Simulation summary

Within DFT-HSE06, cubic cesium lithium yttrium iodide Cs$_2$LiYI$_6$ (space group Fm$\bar{3}$m) is found to have a formation energy from the elements of -1.70 eV per atom.
trigonal lithium iridium telluride LiIrTe$_2$ (space group P$\bar{3}$m1) was studied in PET-OMAD-S (machine-learned potential), where its bulk modulus B equals 51 GPa.
Ta2Ti3CN4 (space group P-6m2) was studied in PET-OMat-S (machine-learned potential), where its bulk modulus B equals 272 GPa.
Within DFT (LDA), rhombohedral HgPb$_3$STe$_3$ (space group R3m) is found to have a computed band gap of 0.35 eV.
rhombohedral CaFeBiHfO$_6$ (space group R3) was studied in DFT-PBEsol (remark: not the ground state), where its hole conductivity effective mass (directional harmonic mean) equals 2.196 m0, its Voigt–Reuss–Hill shear modulus equals 45.96 GPa, its aggregate Young's modulus Y (VRH) equals 124.1 GPa, its c$_{11}$ equals 237.2 GPa, its c$_{12}$ equals 133.2 GPa and its c$_{13}$ equals 97.77 GPa.
Within r2SCAN+D3(BJ)-ATM, Ga2NSb (space group Pmc21) (at 4 GPa) is found to have an electronic density of states near the Fermi level (within about 0.2 eV) of 0.165 states/eV per atom.
Within PBEsol+D3(BJ), orthorhombic Zn$_4$S$_2$SeTe (space group Amm2) is found to have a lowest Γ-point phonon frequency excluding acoustic modes (imaginary reported as negative) of 38.62 cm^-1.
Within DFT-r2SCAN, tetragonal intermetallic CuGaAl (space group P4/nmm) is found to have a ρ(300 K) of 6.0 μΩ·cm.
rhombohedral HfTiOS (space group R3m) was studied in DFT-HSE06, where its computed band gap equals 0.00 eV.
monoclinic yttrium lead germanide Y$_4$Pb$_7$Ge (space group Cm) was studied in DFT-r2SCAN, where its V/N equals 27.6 Å^3/atom.
Ir5Rh3 (space group P4/mmm) was studied in RPA@r2SCAN, where its formation energy from the elements equals -0.01 eV per atom.
Within DFT-r2SCAN, RhPt5 (space group Cmmm) (-3% biaxial strain in the (010) plane) is found to have a V/N of 14.7 Å^3/atom.
tetragonal intermetallic TiPd (space group P4/nmm) (at the lattice parameters of TiAg) was studied in DFT-r2SCAN, where its in-plane ρλ product equals 11.64 10⁻¹⁶ Ω m² and its ρ$_{0λ}$ along c equals 12.02 10⁻¹⁶ Ω m².
Within SevenNet-0 (machine-learned potential), W2NbB2 (space group P4/mbm) is found to have a V/N of 12.1 Å^3/atom.
cubic lanthanum aluminum hydride LaAlH$_6$ (space group Fm$\bar{3}$m) was studied in PBEsol+SOC (remark: without LO-TO splitting), where its highest phonon wavenumber at q = 0 (without LO–TO splitting) equals 1865 cm^-1.
Within DFT-HSE06, Cs2Li4Br5Cl (space group I-42m) (at 1.5 GPa) is found to have a lowest Γ-point phonon frequency excluding acoustic modes (imaginary reported as negative) of 51.51 cm^-1.
rhombohedral AgInSeTe (space group R3m) was studied in DFT-PBEsol, where its lowest Γ-point phonon frequency excluding acoustic modes (imaginary reported as negative) equals 26.14 cm^-1.
Within r2SCAN+rVV10, rhombohedral ZrCoGe$_2$Si$_2$ (space group R3m) (at the lattice parameters of TiCoGe$_2$Si$_2$) is found to have an electronic density of states near the Fermi level (within about 0.2 eV) of 0.243 states/eV per atom.
orthorhombic francium cesium iodide FrCs$_3$I$_4$ (space group Cmmm) was studied in MS2, where its computed band gap equals 4.43 eV.
rhombohedral lanthanum cobalt aluminum germanide LaCoAl$_4$Ge$_2$ (space group R$\bar{3}$m) was studied in DFT-r2SCAN, where its formation energy from the elements equals -0.48 eV per atom.
Li2MgSnSe3S (space group P1) was studied in PET-OMAD-S (machine-learned potential), where its V/N equals 24.4 Å^3/atom.
Within GFN1-xTB (tight binding), Ga3AlBP5 (space group R3m) is found to have a lowest Γ-point phonon frequency excluding acoustic modes (imaginary reported as negative) of 55.70 cm^-1.
Within AM05, tetragonal rubidium fluoride RbF$_2$ (space group I4/mmm) (ε = +3% along [100], all other strain components zero) is found to have an electronic density of states near the Fermi level (within about 0.2 eV) of 1.474 states/eV per atom, an average band velocity magnitude at E$_F$ of 1.081 10⁵ m/s, an E$_{strained}$ − E$_{unstrained}$ of 2.310 meV/atom and an applied uniaxial stress (σ > 0 for tension) of 1.105 GPa.
Within DFT (LDA), tetragonal zirconium niobium nitride ZrNbN$_2$ (space group P4/mmm) (under +2.25% shear between [110] and [001]) is found to have a computed band gap of 0.00 eV.
Within PET-OMat-S (machine-learned potential), rhombohedral intermetallic Pt$_3$Cu$_2$ (space group R$\bar{3}$m) (under 12 GPa) is found to have a V/N of 13.5 Å^3/atom.
tetragonal ZrTiPd$_2$Cu$_2$In$_2$ (space group P$\bar{4}$m2) was studied in DFT-HSE06, where its V/N equals 16.5 Å^3/atom.
Within DFT-PBEsol, trigonal sodium strontium indium fluoride NaSrInF$_6$ (space group P312) is found to have a static dielectric constant ε$_0$ of 6.6.
Within DFT-r2SCAN, orthorhombic GaAlB$_2$N$_4$ (space group Amm2) (remark: doubtful) is found to have an effective mass of electrons of 0.49 m0.
Within DFT-PBEsol, TiNbAl2 (space group P4/mmm) is found to have a V/N of 16.0 Å^3/atom.
Within rev-vdW-DF2, tetragonal intermetallic Ca$_3$Zn$_2$Ga (space group P4/mmm) is found to have an electronic density of states near the Fermi level (within about 0.2 eV) of 0.534 states/eV per atom.
Within PET-OMat-S (machine-learned potential), tetragonal manganese silicide Mn$_3$Si$_4$ (space group I4/mmm) is found to have a lowest Γ-point phonon frequency excluding acoustic modes (imaginary reported as negative) of 79.57 cm^-1.
Within DFT-HSE06, L12 CrNi$_3$ (ε_[001] = +2%, uniaxial) (remark: doubtful) is found to have an E$_{strained}$ − E$_{unstrained}$ of 3.003 meV/atom and an applied uniaxial stress (σ > 0 for tension) of 1.042 GPa.